Simulation summary

the reaction ScCp2Cl* → ScCp2* + Cl* on Al/Sc-terminated Al3Sc(111) precovered with 6.9 CH3 per nm², 2.03 nm² cell by rev-vdW-DF2 -> Sc-Cl distance in the transition state (breaking bond) 3.78 Å, magnitude of the transition state's imaginary frequency (rigid slab) 81 cm-1, net Bader charge on the adsorbate in the transition state -0.21 e, zero-point correction to the forward barrier -0.01 eV